Au2SiS3 (space group C222, No. 21), (111) face
functional: r2SCAN+rVV10
specific surface energy: 0.44 J/m^2

Pt5Si4 (space group P-3m1, No. 164), (0001) face
functional: DFT-r2SCAN
specific surface energy: 0.47 J/m^2

Pb4Rh6O19 (space group I23, No. 197), (111) face
functional: DFT-r2SCAN
specific surface energy: 1.01 J/m^2

Ti4Ru7As6 (space group Im-3m), (111) surface
functional: DFT-r2SCAN
specific surface energy: 1.46 J/m^2

CdZnIn4Se4S4 (space group F-43m), (311) surface
functional: r2SCAN+rVV10
specific surface energy: 0.61 J/m^2

Zn2Ga2S5 (space group P1, No. 1), (32-2) face
functional: DFT-r2SCAN
specific surface energy: 0.61 J/m^2

ZrPt8Si4 (space group I4/mmm, No. 139), (101) face
functional: DFT-r2SCAN
remark: perhaps lowered by a distortion
specific surface energy: 0.94 J/m^2

chalcopyrite lithium aluminum ditelluride, (102) face
functional: r2SCAN+rVV10
specific surface energy: 0.51 J/m^2

Ca2CuAlO4 (space group P4/mmm, No. 123), (100) face
functional: DFT-r2SCAN
specific surface energy: 1.30 J/m^2

Rh2TiIn (space group I4/mmm), (213) surface
functional: DFT-r2SCAN
specific surface energy: 1.83 J/m^2

CuNi4O5 (space group Pnnm, No. 58), (001) face
functional: r2SCAN+U
specific surface energy: 1.03 J/m^2

Zr2SnO5 (space group P2_1/c, No. 14), (100) face
functional: DFT-r2SCAN
specific surface energy: 0.11 J/m^2